First-principles data

PBE run on ordered Sc0.5In0.5N in R3m, No. 160 finished: a = 3.526 Å, lattice constant c = 17.09 Å, density = 5.084 g/cm3, average distance from each atom to its closest neighbor = 2.126 Å
PET-OMat-S (machine-learned potential) run on ordered Zr0.5Ti0.5NbN2 in R3m, No. 160, biaxially strained by -2% in the (0001) plane finished: strain energy = 8.178 meV/atom, avg. in-plane stress (+ = tension) = -6.211 GPa
PBEsol run on Ru2HgSi in P4/mmm, No. 123, +2.4% [110] uniaxial strain finished: average strain perpendicular to the loading direction = -0.795 %
r2SCAN run on Ruddlesden–Popper Sr3Ti2O7, biaxially strained by +2% in the (001) plane finished: calculated VBM–CBM gap = 2.13 eV [lab value: unstrained Sr3Ti2O7 (layered perovskite, I4/mmm): band gap = 3.2 eV]
PBE run on orthorhombic tridymite (SiO2) in C2221, No. 20, biaxially strained by +1.2% in the (001) plane finished: low-frequency dielectric constant = 3.9 [lab value: unstrained SiO2 (amorphous, vitreous silica): static permittivity = 3.8 (293 K)]
PET-OMat-S (machine-learned potential) run on InGaO3 in R32, No. 155, biaxially strained by -1.5% in the (0001) plane finished: strain energy = 5.637 meV/atom, avg. in-plane stress (+ = tension) = -5.261 GPa
PET-OMAD-S+D3(BJ) (machine-learned potential) run on ordered InP0.8As0.2 in I-4, No. 82 finished: GH = 30.14 GPa, modulus of elasticity (Hill average) = 78.58 GPa, c11 = 99.71 GPa, c12 = 45.89 GPa, c13 = 54.27 GPa, c33 = 91.69 GPa
SevenNet-l3i5 (machine-learned potential) run on Fe2W in P63/mmc, No. 194 finished: E_form = -0.10 eV per atom
LDA+U run on AuCuO4Br2, two-dimensional crystal finished: conduction-band effective mass = 1.30 m₀
PBEsol run on K4Ag2AsBi in Amm2, No. 38, biaxially strained by +3% in the (001) plane finished: min. optical phonon freq. at Γ (imag. as negative) = 46.45 1/cm
PBEsol run on Sn3Si3CGe5 in P3m1, No. 156 finished: a = 3.983 Å, lattice constant c = 19.75 Å, density = 4.991 g/cm3, average distance from each atom to its closest neighbor = 2.372 Å
PBE run on Na5AuO2S in P4/mmm, No. 123, biaxially strained by -1.6% in the (001) plane finished: hole effective mass mh* harmonically averaged over directions = 1.481 m₀, strain energy = 2.554 meV/atom, avg. in-plane stress (+ = tension) = -1.183 GPa